First-principles data

DFT-PBEsol predicts that Sc2Ti2CBi2 (001) (I4/mmm, tetragonal) (22.3 Å thick) has a surface energy of 0.57 J m⁻².
DFT-r2SCAN gives neutral interstitial indium in La4InTe3 (lanthanum indium telluride) (I4/mmm, tetragonal) (32 atoms per supercell, pure elements as reference) an E_form of 2.65 eV.
DFT-r2SCAN predicts that Pt substituting for Au (next to 3 Au) in La2Au3Cu (Pmm2) (1 in 12) has an a-axis lattice constant of 3.812 Å, a unit-cell parameter b of 4.562 Å, a lattice parameter c of 8.079 Å, a ⟨d⟩ from the doped site to its 3 NNs of 2.772 Å and a volume change per atom of -0.456 %.
DFT-PBEsol gives a (0001) film of Fe2Co3 (about 10 Å thick ({111} on the underlying cubic axes)) (remark: not the ground state) a calculated band gap of 0.00 eV.
rVV10 predicts that Cr2Te2BrI (Pmm2) has a magnetic moment of 1.01 μB/atom.
PET-OMat-S (machine-learned potential) predicts that nickel at the copper position in CuPSe (Pnma, orthorhombic) (1 in every 8 substituted) has a substitution energy E_sub of 0.09 eV.
DFT (LDA) gives the (110) surface of RuCoGa2 (Fm-3m) (4.1 Å film) an electronic DOS in a window of about ±0.2 eV centered on the Fermi energy of 1.321 states/eV per atom, an electron spin polarization in an energy window around EF of -58.14 % and a maximum site-projected spin moment of 1.035 μ_B.
DFT-PBEsol gives the (010) surface of Fr4RbBr5 (francium rubidium bromide) (Immm, orthorhombic) (14.5 Å thick) a surface energy of 0.08 J m⁻².
r²SCAN+rVV10 predicts that the (10-11) surface of Au6CuSn12 (R-3) (7.7 Å film) has an electron work function of 4.33 eV.
r²SCAN+D3(BJ)-ATM predicts that a neutral oxygen vacancy (4-fold site) in LiSc2TaO6 (lithium scandium tantalum oxide) (R3, rhombohedral) (70-site supercell) has a calculated largest gap near EF of 3.331 eV and a calculated electronic gap between occupied and empty levels of 1.371 eV.
MACE-MPA-0 (machine-learned potential) predicts that hafnium at the gold position in purple plague (AuAl2) (Fm-3m, cubic) (1 in every 16 substituted) has a substitution energy E_sub of 3.47 eV.
mBEEF gives a neutral chlorine vacancy in CuH3NCl (I213, cubic) (48 atoms per supercell, pure elements as reference) (remark: doubtful: it includes the strain energy of another functional's geometry) an E_form of 3.85 eV.